Calculated properties

Ga4CoTh in #63 by r²SCAN -> second-order elastic constant C44 49.2 GPa, second-order elastic constant C55 80.7 GPa, second-order elastic constant C66 50.5 GPa